First-principles data

At the r2SCAN level, Cu₂InAlSe₄ [I4̄] shows a field gradient Vzz (In) of -1.29 ×10²¹ V/m², a field gradient's asymmetry (In) of 0.00, a quadrupole coupling size (In) of 24.1 MHz, a highest NQR line (In) of 4.01 MHz, a field gradient Vzz (Al) of 0.17 ×10²¹ V/m² and a field gradient's asymmetry (Al) of 0.00.